{"compound": "quartz (silica)", "space_group": "No. 154", "system": "hafnium-sulfur pair (Hf_Si–S_O), charge +1, spin 1/2, about C1 symmetry, nucleus: S with 1 Si at 2.13 Å and 1 Hf at 2.74 Å, part of the defect and with the most spin", "method": "HSE06", "remark": "the isotropic part lacks core polarization", "³³S hfcc a_iso [MHz]": 19.8, "b(³³S) [A∥ = a + 2b] [MHz]": 84.0}
{"compound": "m-hafnium oxide", "system": "sulfur-scandium pair (S_O–Sc_Hf), charge 0, spin 1/2, on the O site with 3 Hf at a mean 2.08 Å, about C1 symmetry, nucleus: S with 2 O at 2.35 to 2.62 Å, 1 Sc at 2.41 Å and 3 Hf at 2.44 to 2.85 Å, part of the defect and with the most spin", "method": "DD-PBE0 on HSE06 geometries", "remark": "this charge is never the stable one; the isotropic part lacks core polarization", "³³S hfcc a_iso [MHz]": 31.8, "b(³³S) [A∥ = a + 2b] [MHz]": 57.6}